At the optB86b-vdW on r2SCAN geometries level, vacancy-mediated migration of Zn in hafnium boride (HfB2) (P6/mmm, No. 191) (occupying the Hf lattice site, associated with a missing Hf atom) (remark: not checked against measurements; an upper bound; activation energies built on it missed their lab check) shows an activation energy for migration within the (001) plane of 4.83 eV, an upper bound on the 3D migration barrier of 8.86 eV and a highest transition-state energy among the impurity hops, referenced to the ground-state impurity–vacancy complex of 0.05 eV. According to harmonic transition-state theory on RPBE//rev-vdW-DF2, the reaction SiH3CH3* → CH3* + SiH3* on Si-terminated Mo3Si(110) precovered with 3.7 PF3 per nm² (cell cross-section 1.35 nm^2) (remark: the layer rearranges into a higher form than its reference, and a lower one may exist; the reactant is unbound in this method, so this means little) has a decadic logarithm of the forward rate coefficient in s⁻¹ at 200 °C of -1.4, a decadic logarithm of the forward rate coefficient in s⁻¹ at 300 °C of 1.0 and a decadic logarithm of the forward rate coefficient in s⁻¹ at 400 °C of 2.8. At the r2SCAN-D4//ωB97X-D3(BJ) level, the reactant complex of the gas-phase protolysis Pt(MeCp)(CH3)2(OH) + H2O → Pt(MeCp)(CH3)(OH)2 + CH4 (calculated as a singlet) (remark: not checked against measurements) shows a ΔH_298 with respect to the isolated reactants of -40.7 kJ/mol. According to r2SCAN-D4//ωB97X-D3(BJ), the pre-reactive complex for the protonolysis reaction TaBr4F + HF → TaBr3F2 + HBr in the gas phase (calculated as a singlet) (remark: not checked against measurements) has a ΔH_298 with respect to the isolated reactants of -30.0 kJ/mol. At the GGA-PBEsol level, ZrO2 in the tetragonal P42/nmc phase with 12.5% scandium and 6.25% molybdenum substitution on the cation sublattice (zero stress, one Zr26Sc4Mo2O64 special quasirandom structure (SQS)) (remark: not checked against measurements) shows an average high-frequency dielectric constant ε_∞ of 5.66. According to r2SCAN meta-GGA, vacancy-mediated migration of Li in rhodium silicide (RhSi) (Pnma, No. 62) (Si-site species + V_Si pair, cell setting with b < a < c) has a q_Bader(Li) at the transition state of 0.83 e, a local magnetic moment on Li in the transition state of 0 μ_B, a saddle-point relaxation volume of -2.6 Å3, a nearest lithium-silicon distance at the transition state of 2.35 Å and a nearest lithium-rhodium distance at the transition state of 2.38 Å. According to HSE06 at r2SCAN's lattice, a Be–Al defect pair (Be_{i}–Al_{Ga}) in gallium nitride (GaN) (charge state +2, Cs symmetry) (remark: further local modes may be missing) has a mean Be–N distance (defect Be to 3 N neighbours) of 1.673 Å and a mean Al–N distance (defect Al to 2 N neighbours) of 1.846 Å. According to GGA-PBEsol, anatase-phase TiO2 with 1 Ti replaced by Lu and 1 O replaced by F in a cell of 16 formula units (stress-free Pm cell, most stable ordering found, in the frame of the ideal anatase cell with a ≤ b) (remark: not checked against measurements) has a unit cell parameter a of 3.778 Å, a unit-cell dimension b of 3.793 Å, a c-axis lattice constant of 9.717 Å, a cell volume divided by the number of formula units of 34.81 Å3 and a maximum lattice angle deviation from 90° of 0.1 deg. According to HSE06 on r2SCAN geometries, an In atom (bonded to 5 O; to 6 O without the defect; 2.34 Å from the defect) at an O vacancy (charge +2; the missing O was bonded to 4 In; nearest metals In at 2.3 Å, In at 2.5 Å, In at 2.5 Å, In at 2.7 Å and In at 3.7 Å) in In2O3 in the amorphous phase (remark: such values missed their lab check, which had only other elements; a learned potential made the glass) has a C_Q (e²qQ/h) of ¹¹⁵In of -160 MHz. At the r2SCAN meta-GGA level, an In atom (bonded to 6 O; 3.80 Å from the defect) at an O vacancy holding one H (charge +1; as H on metal; the missing O was bonded to 2 In, 1 Ga and 1 Zn; nearest metals Ga at 1.6 Å, Zn at 2.1 Å, In at 2.4 Å, In at 2.5 Å and Ga at 3.2 Å) in amorphous 4:1:1 indium-gallium-zinc oxide (remark: such values missed their lab check, which had only other elements; a learned potential made the glass) shows a C_Q (e²qQ/h) of ¹¹⁵In of 160 MHz and an electric-field-gradient (EFG) asymmetry η of 0.85. At the PBEsol on HSE06 geometries level, a Nb–Ba defect pair (NbHf–BaHf) in monoclinic HfO2 (P21/c, No. 14) (charge 0, spin 1/2, about C1 symmetry, nucleus: Hf with 7 O at 2.00 to 2.77 Å, 2.77 Å from the atom with the most spin) (remark: this charge is never the stable one) shows a Voronoi atomic spin population ρ of -0.005 electrons. According to HSE06-D3(BJ)//r2SCAN+rVV10, the etch step (*Si)2(*SiBr)SiBr + NH3(g) → (*Si)2(*SiBr)Si(NH2) + HBr(g) (NH3 replacing Br) on Si(100)-(2×1), with one Br on each dimer atom (1.18 nm² cell) (remark: its k-points omit Γ, so the gap may be too wide) has a calculated energy gap E_g of the thin slab with its surface states prior to the reaction of 1.93 eV, a vacuum-aligned HOMO level of the starting slab of -6.26 eV, a lowest unoccupied orbital energy of the initial slab on the absolute vacuum scale of -4.33 eV, a calculated thin-slab band gap including surface states after the reaction step and removal of any gaseous product of 1.95 eV, a highest occupied energy level of the slab relative to vacuum after the reaction step and removal of any gaseous product of -6.10 eV and an E_LUMO − E_vac of the slab (after the step, any gaseous product desorbed) of -4.15 eV. According to r2SCAN meta-GGA, interstitial Hf in Al3Hf (I4/mmm) (D022 structure) (remark: not checked against measurements; its lowest form is Hf on Al's site plus Al interstitial; a lower path may exist) has a migration volume along c of 8.4 Å3, an attempt frequency ν* along the c axis (Vineyard) of 28 THz and an unstable-mode frequency (magnitude) at the saddle point for diffusion along [001] of 3.1 THz. At the r2SCAN meta-GGA level, Sc migration by the vacancy mechanism in Ta (Im-3m) (on Ta's site, paired with a vacancy of Ta) shows a q_Bader(Sc) at the transition state of 1.37 e, a local magnetic moment on Sc in the transition state of 0 μ_B, a saddle-point relaxation volume of -3.8 Å3 and a nearest scandium-tantalum distance at the transition state of 2.88 Å. According to rev-vdW-DF2, the sublimation 1/2 Ga2(CH2SiMe3)4(OiPr)2(s) → GaC11H29OSi2(g) (CH2SiMe3 has SMILES C[Si](C)(C)[CH2-]) (molecular solid, space group: P-1, formula units per primitive cell: 2, packing: hypothetical, from the In analog) (remark: this method missed its lab check on differences between like compounds; this functional's sublimation energies depend on the pseudopotentials) has a static energy of sublimation ΔE_sub, phonons and molecular vibrations excluded of 160.6 kJ/mol and a Δ_subH at 298 K (approximated by static Δ_subE − 2RT) of 155.6 kJ/mol. At the r2SCAN molecular dynamics level, one impact of a neutral 25 eV H atom on bare (0001) surface of β-Si3N4 in a reconstructed form (projectile launched perpendicular to the surface, aimed to miss nitrogen 0.8 Å deep by 1.78 Å and silicon 1.9 Å deep by 0.46 Å, 0 K substrate, depths taken from the highest host atom, negative above it) (remark: one trajectory, not a mean) shows a potential energy change at 5.2 fs of 8.22 eV, a potential energy change at 6.2 fs of 2.60 eV, a potential energy change at 10.2 fs of 2.76 eV, a potential energy change at 15.2 fs of 2.02 eV, a potential energy change at 20 fs of 1.19 eV and a potential energy change at 23.8 fs of 1.16 eV. According to rev-vdW-DF2, SiHCl2 adsorbed on Si-terminated NbSi2(10-12) precovered with 6.5 Br per nm² (1.53 nm² cell) (remark: this method missed its lab check on clean surfaces; the surface itself rearranges) has an energy of formation from HCl(g), SiH4(g) and H2(g) of -1.34 eV and a shift in adsorption energy vs. the clean surface (positive if weaker) of 1.14 eV. According to RPBE on r2SCAN geometries, the recoil ejection of GeCl from the surface of Si0.5Ge0.5(100)-(2×1) with one H on each dimer atom, then H replaced by Cl at 4.9 per nm² (kick along the outward normal to the group GeCl as a whole, which has 2 Ge-Si and 1 Ge-Ge bonds to the surface and whose Ge lies 2.10 Å below the highest atom, 1.22 nm² cell at 0 K) (remark: not checked against measurements) has an unrelaxed binding energy of GeCl (cost of removal as a neutral unit, all atoms fixed) of 4.25 eV. According to r2SCAN meta-GGA, a Ga atom (bonded to 5 O; to 4 O without the defect; 3.27 Å from the defect) at interstitial H (charge -1; as H on metal; nearest metals Ga at 1.6 Å, Ga at 1.6 Å, Ga at 2.5 Å, Ga at 3.1 Å and Ga at 3.3 Å) in amorphous 1:4:1 indium-gallium-zinc oxide (remark: such values missed their lab check; a learned potential made the glass; usually not the lowest form at this charge; includes a lasting rearrangement of the glass) has a ⁷¹Ga NMR quadrupolar coupling parameter C_Q of 14.5 MHz and an electric-field-gradient (EFG) asymmetry η of 0.48. At the HSE06-D3(BJ)//r2SCAN+rVV10 level, the reaction Ca(HCOO)* + HCOOH(g) → Ca(HCOO)2* + H* (on O) at a top Ca atom (originally bonded to 5 O) on clean (100) surface of CaO (1.37 nm^2 surface supercell) (remark: not checked against measurements; a state may be metastable) shows a reaction energy of the ligand's uptake of -1.97 eV. According to DFT-LDA, the polar Pca2₁ phase of HfO2 with 12.5 cat.% Al and compensating vacancies on 3.12% of O sites ((111) thin film, in-plane biaxial strain -2%, one Hf28Al4O62 quasirandom supercell, homogeneous ferroelectric switching along the polar/spacer layer-exchange path) (remark: the same calculation in r2SCAN+rVV10 missed its lab check; a more distorted form of the stress-free polar phase is lower; probably an upper bound; real films switch at far lower fields) has an intrinsic switching field from the maximum slope of the energy path, forward of 5.8 MV/cm and an ideal coercive field from the steepest point of the switching energy profile, backward of 8.2 MV/cm. At the r2SCAN ΔSCF level, an O atom (neighbours Ga at 1.82 Å (which has 4 O), In at 2.08 Å (4 O), In at 2.17 Å (5 O); 2.42 Å from the defect) at an O vacancy (charge +2; the missing O was bonded to 3 In and 1 Ga; nearest metals Ga at 2.2 Å, In at 2.3 Å, In at 2.8 Å and Ga at 3.9 Å) in amorphous In-Ga-Zn oxide (In:Ga:Zn = 10:1:1) (remark: not checked against measurements; a learned potential made the glass; includes a lasting rearrangement of the glass; without the cell's charged background, about 0.2 eV higher per unit of positive charge) shows an E_B(O 1s) − ⟨E_B(O 1s, defect-free film)⟩ of 0.62 eV. At the rev-vdW-DF2 level, an ordered monolayer of the carboxylic acid C11H5F17O2 (R-COOH → RCOO* + ½ H2, R = 1H,1H,2H,2H-perfluorodecyl) on adsorbate-free Co(0001) surface (molecular coverage 3.81 nm⁻², 2 per periodic cell) shows a number of gauche dihedrals in the tail chains of 0 per cell, an average number of bonds formed with the substrate of 2 per molecule and a mean molecule–substrate oxygen–cobalt bond distance of 1.98 Å. At the HSE06 ΔSCF level, a Si atom (bonded to 1 P at 2.20 Å and 3 Si at 2.37 to 2.42 Å; bonded to the added P; 1.6 Å into the Si from the interface) at a Si dangling bond (backed by two Si and one O) with P in place of the Si (charge -2; 0.4 Å into the Si from the interface) in a stack of HfO2-covered Si(001) (remark: atoms' shifts narrowly missed their lab check; one small model of the interface; includes a wider rearrangement of the stack; the frozen core made Si's shifts 12% too large in test molecules) shows a Si 2p core-level shift relative to the mean binding energy inside defect-free Si of -0.30 eV. At the LAK on r2SCAN geometries level, an O atom (bonded to 4 Zn; 2.91 Å from the defect) at an O vacancy holding one H (charge -1; as H on metal; the missing O was bonded to 5 Zn; nearest metals Zn at 2.0 Å, Zn at 2.0 Å, Zn at 2.2 Å, Zn at 2.4 Å and Zn at 2.5 Å) in amorphous Ga-Zn oxide (Ga:Zn = 1:5) (remark: such values missed their lab check; a learned potential made the glass; it may ionize in a larger cell; metals trap two of the electrons, and in HSE06 such forms are almost never as stable as charge +1; the sign means little, as η is near 1) shows an oxygen-17 quadrupolar coupling C_Q of -3.14 MHz. According to HSE06 on r2SCAN geometries, In-substituted GaP (F-43m, 3.12% In occupancy on the Ga site, 7.7×10²⁰ cm⁻³) (regularly spaced neutral dopants, constrained to the pristine r2SCAN cell, no SO coupling) (remark: not checked against measurements) has a number of free charge carriers in the host bands per impurity atom of 0.00, a calculated band gap E_g of the undoped host of 2.262 eV and a calculated bandgap from the top of the filled bands to the bottom of the empty bands in the doped cell, on the sampled k-mesh of 2.248 eV. According to rev-vdW-DF2, the band of the Si-O stretch of OH bonded to Si (mixed with the motion of the slab's own bonds; Si-O stretch of O bonded to Mo and Si; the higher in wavenumber of 2 such; 4 modes per cell) at the reacting site after the step O-H* + O-MoOCl3* → (O)2MoOCl2* + HCl (earlier: MoOCl4 binds at O-H and loses Cl as HCl) on a-SiO2 surface at a coverage of 4.1 OH/nm² (supercell cross-section 1.5 nm²) (remark: such values missed their lab check in r2SCAN+rVV10; one small patch, and a learned potential made the glass; the product may have lower forms) has an intensity-weighted harmonic frequency ΣI_iω_i/ΣI_i of 973 cm-1. At the rev-vdW-DF2//r2SCAN+rVV10 level, the ligand transfer F* + AlCl2(CH3) → Cl* + AlFCl(CH3), which hands Cl to a top Zr atom (originally bonded to 5 F and 3 O) on fluorinated (-111)-oriented slab of monoclinic ZrO2 with 18.0 × 10¹⁴ fluorine atoms per cm² (1.33 nm^2 surface supercell) (remark: r2SCAN+rVV10 missed its lab check on barriers; a higher saddle may lie on the way; a more strongly bound state lies off this path; the barrier may be largely the molecule's release from another site; the starting site has a lower form; the surface is metastable, as it has a lower form) shows an overall barrier height with desorption, max(E_j − E_i) for state j after state i of 1.28 eV. According to ωB97M-V//ωB97X-D3(BJ), the gas-phase dissociation LaCl3(PMe3)⁺ → LaCl2(PMe3)⁺ + Cl (remark: not checked against measurements) has an energy of dissociation at 0 K of 2.31 eV. According to HSE06 + one-dimensional multiphonon theory, a H–vacancy defect pair (H_{i}–V_{C}) in 4H-SiC (at the k site of C, total magnetic moment 0 μ_B for q = +1 and 1 μ_B for q = 0) (remark: other routes probably dominate; such values missed their lab check badly, and real capture can be far faster) has a direct multiphonon hole capture cross-section at 300 K, charge state 0 of 1.7e-23 cm², a direct multiphonon hole capture cross-section at 150 K, charge state 0 of 7.5e-24 cm², a direct multiphonon hole capture cross-section at 450 K, charge state 0 of 6.9e-23 cm², a direct multiphonon hole capture coefficient at 300 K for the defect in charge state 0 of 1.6e-16 cm³/s and an E_a of the hole-capture cross-section σ_p(T) around 300 K (initial charge state q = 0) of 0.07 eV. At the r2SCAN+rVV10 level, an N atom (in C8H24N4Ta; bonded to 2 C and Ta; accepting an H bond from O; one of 4 alike) of the adsorbed product of the step O-H* + Ta(NMe2)5 → O-Ta(NMe2)4* + HNMe2 on a-Ta2O5 with OH coverage of 4.7 nm⁻² (coverage 0.79 × 10¹⁴ cm⁻²) (remark: one small patch, and a learned potential made the glass; the surface is metastable, as it has a lower form; the product may have lower forms) shows a N–C bond length of 1.46 Å, a N–Ta bond length of 2.14 Å, a d(H···A) of the H-bond accepted from O of 1.84 Å and a vertical distance above the highest heavy atom of the adsorbate-free surface of 0.4 Å. According to rev-vdW-DF2, Ni(CH2CHCH2) adsorbed on Al-terminated Ni2Al3(10-11) has a Bader net charge Q_ads of -2.06 e, a work function shift on adsorption at 1 adsorbate per 1.21 nm² of -0.07 eV and a top harmonic vibrational frequency of the adsorbed species of 3128 cm-1.